Computed values

CsCl-type CoSi in Pm-3m, substitutional niobium impurity at the cobalt site (NbCo), 12.5% Nb by r²SCAN-L (remark: doubtful) → total spin magnetic moment of the cell 4.097 μ_B, max. atomic spin moment ms 0.761 μ_B
CaO3 in Aea2 by optB88-vdW → electron effective mass m* 1.38 m_0
Ru3MoSi2(1 0 1) surface in P4/mmm, 11.0 Å film by r²SCAN+rVV10 (remark: doubtful: it includes the strain energy of another functional's geometry) → E_surf 3.13 J/m2
TaMoRu5Co in I4mm by DFT-r2SCAN → mean atomic volume 13.9 Å^3/atom